{"compound": "WMo2Br12", "space_group": "P-31m", "method": "r²SCAN+U+rVV10", "mean Bader atomic volume of tungsten [Å3]": 12.5, "mean Bader atomic volume of molybdenum [Å3]": 15.1, "mean Bader atomic volume of bromine [Å3]": 33.1}
{"compound": "Nb5Ge3B", "space_group": "P63/mcm", "method": "r2SCAN meta-GGA", "mean Bader atomic volume of niobium [Å3]": 14.3, "mean Bader atomic volume of germanium [Å3]": 18.5, "mean Bader atomic volume of boron [Å3]": 11.4}